compound; space group; method; result
USI3; Imma; r2SCAN+rVV10 shifted to the HSE06 gap; "n(0) 2.37; ε_inf 5.61; optical constant n at 589 nm 2.86; birefringence in the long-wavelength limit 0.404; birefringence Δn at 589 nm 0.866; direct-transition absorption onset at α = 1 × 10⁴ cm⁻¹ 1.59 eV"
Ta₂NbIr; P4₂/mmc; r²SCAN; "Ta 5d projected DOS at the Fermi level (states/eV per Ta atom) 0.33; Nb 4d projected DOS at the Fermi level (states/eV per Nb atom) 0.43; Ir 5d projected DOS at the Fermi level (states/eV per Ir atom) 0.24"
Sr₂Ag₂NpS₅; C2/m; r²SCAN; total magnetic moment per atom 0.00 μB/atom
C₅H₄NBr₃; C2/m; r2SCAN+rVV10 shifted to the HSE06 gap; "refractive index nb at 589 nm 1.66; n (λ = 589 nm, E at 39° to c) 1.94; refractive index n at 35° from [100] (λ = 589 nm) 2.12"